r²SCAN predicts that ScMgAl (space group P63/mmc) has a maximum ρλ over the transport axes of 16.8 ×10⁻¹⁶ Ω m².
r²SCAN gives GaZn2Ag2Mg4 (space group P-1, no. 2) a maximum ρλ over the transport axes of 22.4 ×10⁻¹⁶ Ω m².